Simulation summary

At the LAK with a full core hole on r²SCAN geometries level, the O atom (of those within 4 Å) whose 1s level changes most at an O vacancy (charge +2) in non-crystalline In–Ga–Zn oxide with [In]:[Ga]:[Zn] = 3:1:2 (remark: such values missed their lab check; a learned potential made the glass; some sites aren't minima in HSE06; some sites include a lasting rearrangement of the glass) shows an onset of the O K-edge absorption (where the cross-section reaches 0.25 Mb, with 1 eV broadening, calibrated to ZnO's measured peak, mean over the 3 sites where it's bonded to 3 In) of 530.63 eV, an onset of the O K-edge absorption (where the cross-section reaches 0.25 Mb, with 1 eV broadening, calibrated to ZnO's measured peak, mean over the 3 sites where it's bonded to 1 In, 1 Ga and 1 Zn) of 531.75 eV, a centroid of the O K-edge absorption (over 528 to 548 eV, with 1 eV broadening, calibrated to ZnO's measured peak, mean over 29 sites) of 538.35 eV, a centroid of the O K-edge absorption (over 528 to 548 eV, with 1 eV broadening, calibrated to ZnO's measured peak, lowest of 29 sites) of 537.77 eV, a centroid of the O K-edge absorption (over 528 to 548 eV, with 1 eV broadening, calibrated to ZnO's measured peak, highest of 29 sites) of 538.91 eV and a scatter (1σ) of the centroid of the O K-edge absorption (over 29 sites) of 0.25 eV.
According to PBE0-D3(BJ)//ωB97X-D3(BJ), the gas-phase ion-pair formation e⁻ + Mn(OH)(acac) → Mn(acac)⁺ + OH⁻ + e⁻ (acac: acetylacetonato) (remark: not checked against measurements) has a thermochemical threshold energy at 0 K of 8.86 eV.
At the PBEsol on r²SCAN geometries level, substitutional Si on the Pt site in cubic platinum dialuminide in Fm3̄m (remark: not checked against measurements) shows a solution energy (against bulk Si and bulk Pt) of 1.88 eV.
According to r²SCAN+rVV10, the reaction As-As + HCl → As-Cl + H-As of one molecule with one As-As bond in amorphous As₂Se₃ network (at one 2.55 Å bond picked for a low transition state, with the attacked As bonded to 2 Se and 1 As, and the leaving As to 1 Se and 2 As at angles of 85° and 101° to the bond) (remark: this method missed its lab check on reaction energies; a learned potential made the glass) has a free energy of reaction (each gas at 1 bar, 25 °C) of 0.50 eV, a free energy of reaction (each gas at 1 bar, 400 °C) of 1.04 eV and a free energy of reaction (each gas at 1 bar, 900 °C) of 1.74 eV.
According to BEEF-vdW on rev-vdW-DF2 geometries, an ordered monolayer of the phosphonic acid C6H6F9O3P (R-PO(OH)2 → RPO3H* + ½ H2, R = 1H,1H,2H,2H-perfluorohexyl) on bare Al(111) (2.9 molecules per nm², 1 per cell) (remark: not checked against measurements; a thicker slab binds a little more weakly) has a reaction energy per molecule (from the uncoated surface and the gas, negative if favourable) of -2.64 eV.
At the DFT (r2SCAN) level, an O atom (bonded to 3 Ga at 1.85 to 1.95 Å) in amorphous ternary oxide containing gallium and zinc in a mole ratio of 2 to 1 (defect-free, quenched sample 5) (remark: such values missed their lab check; a learned potential made the glass) shows a quadrupole coupling C_Q of ¹⁷O of 5.90 MHz and a field-gradient asymmetry η of 0.32.
According to DFT (r2SCAN), an O atom (neighbours Ga at 1.95 Å (which has 4 O), Zn at 2.09 Å (5 O), In at 2.20 Å (5 O), In at 2.23 Å (6 O); 2.53 Å from the defect) at an O vacancy holding one H (charge +1; as H on metal; the missing O was bonded to 1 In, 1 Ga and 1 Zn; nearest metals Ga at 1.8 Å, In at 2.1 Å, Zn at 2.3 Å, Ga at 3.1 Å and In at 3.7 Å) in amorphous In-Ga-Zn oxide (In:Ga:Zn = 3:2:1) (remark: such values missed their lab check; a learned potential made the glass) has a quadrupole coupling C_Q of ¹⁷O of 2.65 MHz and a field-gradient asymmetry η of 0.57.
According to optB86b-vdW on r²SCAN geometries, Bi on Al's site in RhAl in Pm-3m (remark: not checked against measurements) has a solution energy (against bulk Bi and bulk Al) of 4.87 eV.
At the ωB97X-D3(BJ) level, the gas-phase formation of TaH₂(CH₃)₃ and HCl from TaH(CH₃)₃Cl and H₂ by protonolysis shows a Ta-H distance (new bond in the first product) of 1.77 Å, a Ta-H Mayer bond order (new bond in the first product) of 0.97, a Hirshfeld charge on the Ta in the first product of 0.64 e, a H-Cl distance (new bond in the second product) of 1.28 Å and a H-Cl Mayer bond order (new bond in the second product) of 0.99.
According to DFT (r2SCAN), substitutional Ga on the Al site complexed with substitutional Si on the Al site in w-aluminum nitride (charge +1) has a Bader charge of Al (one atom 3.4 Å from the defect's centre) of 2.41 e, a Bader charge of N (one atom 3.4 Å from the defect's centre) of -2.41 e, a Bader charge of Al (one atom 3.5 Å from the defect's centre) of 2.41 e and a Bader charge of Al (mean over 4 atoms 4.1 Å from the defect's centre) of 2.41 e.
According to DFT (r2SCAN), cubic magnesium aluminate in Fd3̄m (spinel structure, in tension along [100], other stresses relaxed) (remark: past the first instability in r2SCAN) has a strain energy (at 17.5% tensile strain) of 139.7 meV/atom, a strain energy (at 20% tensile strain) of 173.9 meV/atom, a strain energy (at 22.5% tensile strain) of 208.5 meV/atom, a strain energy (at 25% tensile strain) of 242.8 meV/atom and a strain energy (at 27.5% tensile strain) of 276.4 meV/atom.
At the r²SCAN+rVV10//rev-vdW-DF2 level, the reaction Cu(acac)2(g) → Cu(s) + 9/2 C(s) + 2 CO2(g) + 7/2 CH4(g) (acac: acetylacetonate) (remark: this method missed its lab check, putting depositions too far uphill) shows an electronic reaction energy of -3.21 eV, a reaction free energy with each gas at 1 bar (200 °C) of -6.17 eV, a reaction free energy with each gas at 1 bar (300 °C) of -6.73 eV and a reaction free energy with each gas at 1 bar (400 °C) of -7.27 eV.
At the HSE06 on r²SCAN geometries level, an O atom (bonded to 2 Ga and 1 Zn; 3.63 Å from the defect) at an O vacancy holding one H (charge +1; as H on metal; the missing O was bonded to 2 Ga and 1 Zn; nearest metals Ga at 1.7 Å, Zn at 2.0 Å, Ga at 2.5 Å, Ga at 2.8 Å and Ga at 3.2 Å) in amorphous ternary oxide containing gallium and zinc in a mole ratio of 5 to 1 (remark: such values missed their lab check; a learned potential made the glass) shows a quadrupole coupling C_Q of ¹⁷O of -4.48 MHz.
According to one-shot HSE06 on r²SCAN+rVV10 orbitals and geometries, a free-standing 6-cation-layer (100) slab of body-centred tetragonal P42/mnm ZnO (indexed on a 5.5 × 5.5 × 3.3 Å cell, 2×1 cell, with 2 HF taken up on each face per 36 Å² cell) (remark: not checked against measurements) has a surface energy (mean of both faces, relative to the crystal and free HF at 0 K) of -0.34 J/m², an energy relative to the bulk wurtzite (P63mc) phase and free HF at 0 K of -11.7 meV per cation, an energy of the crystal that it was cut from relative to the bulk wurtzite (P63mc) phase of 50.7 meV per cation and an energy change from the bare film (per HF taken up, negative if favorable) of -1.122 eV.
According to DFT (r2SCAN), an ordered alloy with Cu on 1 of 8 Ti sites in TiN in Fm-3m (neutral Ti7CuN8 cell of symmetry R3m, in tension along [100], other stresses relaxed) (remark: the cell distorts with no load, and only one orientation of that was followed) has a transverse strain (perpendicular to the load and to [011], at 1% tensile strain) of -0.3 %, a transverse strain (perpendicular to the load and to [011], at 2.5% tensile strain) of -0.7 %, a transverse strain (perpendicular to the load and to [011], at 5% tensile strain) of -1.2 %, a transverse strain (perpendicular to the load and to [011], at 6.2% tensile strain) of -1.4 %, a transverse strain (perpendicular to the load and to [011], at 7.5% tensile strain) of -1.6 % and a transverse strain (perpendicular to the load and to [011], at 8.8% tensile strain) of -1.8 %.
According to HSE06-D3//r²SCAN+rVV10, W(NtBu)2(NMe2)2 adsorbed on Ge(100)-(2×1), with one OH and one H on each dimer, and every OH on the same side of the row (coverage 0.39 per nm², intact) (remark: not checked against measurements) has an adsorption energy (negative if bound) of -0.98 eV.